Calculated properties

SOGGA predicts that the (001) surface of tetragonal La$_2$OSn (P4/nmm) (9.2 Å film) has a vacuum work function of 3.2 eV. r²SCAN predicts that the (101) surface of tetragonal PSnSr$_4$ (P4/mmm) (13.1 Å film) has a vacuum work function of 2.0 eV. BLYP+SOC gives the (001) surface of tetragonal manganese disilicide (I4/mmm) (7.3 Å film) a vacuum work function of 4.2 eV. r²SCAN predicts that the (100) surface of NaOsO3 (Pnma) (8.0 Å film) has a vacuum work function of 4.7 eV. HSE12s predicts that a (001) film of Ca2ScO3 (about 10 Å thick ({110} on the underlying cubic axes), with Mg for the outermost Ca) has a vacuum work function of 4.1 eV. HSE gives the (10$\bar{1}$0) surface of hexagonal PtRu$_4$ (P6$_3$/mmc) (9.4 Å film) a vacuum work function of 5.0 eV. r²SCAN gives the (100) surface of orthorhombic N$_2$NbY (Pnma) (11.2 Å film) a vacuum work function of 3.8 eV. HSE predicts that the (111) surface of L12 Pd$_3$Y (Pm$\bar{3}$m) (4.7 Å film) (remark: doubtful) has a vacuum work function of 3.9 eV. r²SCAN gives the (100) surface of tetragonal AgCu$_2$Ni (I4/mmm) (5.6 Å film) (remark: doubtful) a vacuum work function of 4.6 eV. GGA-PBEsol gives the (100) surface of orthorhombic AgLaZn$_2$ (Pnma) (10.5 Å film) a vacuum work function of 3.3 eV. r²SCAN predicts that the (0001) surface of trigonal Co$_9$MoTa$_2$ (P$\bar{3}$m1) (18.6 Å film) has a vacuum work function of 5.1 eV. r²SCAN gives the (100) surface of orthorhombic Ba$_3$Ge$_4$ (Immm) (8.5 Å film) a vacuum work function of 2.7 eV.